Simulation summary

a-SiO₂ surface with OH coverage of 4.1 nm⁻², etch step (*O)3SiF + CF4(g) → (*O)2SiF2 + *OCF3 (CF4 breaking the Si-O back bond), Si center, neighbors before reaction F (1.58 Å), O (1.60 Å), O (1.61 Å) and O (1.63 Å), scission of the 1.63 Å bond, 1.45 nm² cell | transition-state theory on HSE06-D3(BJ)//r2SCAN+rVV10 with a ωB97M-V cluster correction (remark: r2SCAN+rVV10 missed its lab check on barriers; one patch of a glass that a learned potential made; one site of one small amorphous model; the reference surface relaxed to a lower form; the surface is metastable, as it has a lower form) | log10 of the forward rate per vacant site (s⁻¹) from the gas at a reactant partial pressure of 1 Torr and 25 °C: -48.1 | log10 of the forward rate per vacant site (s⁻¹) from the gas at a reactant partial pressure of 1 Torr and 250 °C: -26.5 | log10 of the forward rate per vacant site (s⁻¹) from the gas at a reactant partial pressure of 1 Torr and 600 °C: -14.8 | log₁₀[k(25 °C)/s⁻¹] for reaction from the adsorbed complex: -41.9 | log₁₀[k(250 °C)/s⁻¹] for reaction from the adsorbed complex: -18.8 | log₁₀[k(600 °C)/s⁻¹] for reaction from the adsorbed complex: -6.5